First-principles data

compound	symmetry	system	functional	out-of-plane strain ε⊥ for the (0001) orientation [%]
Si4GeSn3	R3m	-1.6% biaxial strain in the (0001) plane	DFT-PBEsol	0.970
1T-SnSSe	-	(0001) in-plane biaxial strain of +1.5%	PBE+D3(BJ)	-1.623